Calculated properties

[PBEsol] Ga4 Hf1 Sc3 Ta4 (space group I4mm), -4.5% uniaxial strain along [100], other dimensions held: lowest optical-branch frequency at the BZ center (negative for an imaginary mode) = 35.24 cm-1
[r2SCAN+D3(BJ)] rhombohedral MoS2, +2.4% shear strain between [1-100] and [0001]: lowest optical-branch frequency at the BZ center (negative for an imaginary mode) = 288.3 cm-1
[PBEsol] PtRhIn2 (space group P4/mmm): lowest optical-branch frequency at the BZ center (negative for an imaginary mode) = 81.72 cm-1, basal-plane resistivity due to electron-phonon scattering at room temperature = 11.14 micro-ohm cm, 300 K lattice-scattering resistivity along c = 5.896 micro-ohm cm, electron-phonon mass enhancement parameter λ = 0.290, average distance an electron travels between collisions at room temperature = 17.67 nm
[r2SCAN] Ag2 Cs1 F6 Rh1 (space group R-3), -0.8% uniaxial strain along [11-20]: lowest optical-branch frequency at the BZ center (negative for an imaginary mode) = 41.10 cm-1, one-third of the trace of the high-frequency dielectric tensor = 2.909, orientationally averaged refractive index in the long-wavelength limit = 1.706
[PET-OMAD-S (machine-learned potential)] S2 Sn1 Sr1 (space group P4/mmm), on the lattice of CaSnS2: lowest optical-branch frequency at the BZ center (negative for an imaginary mode) = -68.06 cm-1
[PBEsol] I1 O3 Tl1 (space group R3m): lowest optical-branch frequency at the BZ center (negative for an imaginary mode) = 46.76 cm-1
[HSE06] Al1 Co4 Ga1 Sn2 (space group Pmmm) (remark: doubtful): lowest optical-branch frequency at the BZ center (negative for an imaginary mode) = 88.17 cm-1
[r2SCAN] GaAl4P4As (space group R3m): lowest optical-branch frequency at the BZ center (negative for an imaginary mode) = 60.53 cm-1, average lattice thermal conductivity at room temperature = 49.24 W/(m K), κ_lat ⊥ c at room temperature = 58.48 W/(m K), κph ∥ c at room temperature = 30.77 W/(m K), κl,avg (300 K, no isotope scattering) = 49.86 W/(m K)